r²SCAN run on In3BN3P (P3m1, trigonal) finished: formation energy = -0.14 eV per atom
BLYP run on FeCoSi2 (P4/mmm) (remark: doubtful: it includes the strain energy of another functional's geometry) finished: formation energy = 0.00 eV per atom
MS-B86bl run on TlSeS (P2_1/c, monoclinic) finished: formation energy = 0.04 eV per atom
r²SCAN run on Al2GaZr (I4/mmm, tetragonal) finished: formation energy = -0.53 eV per atom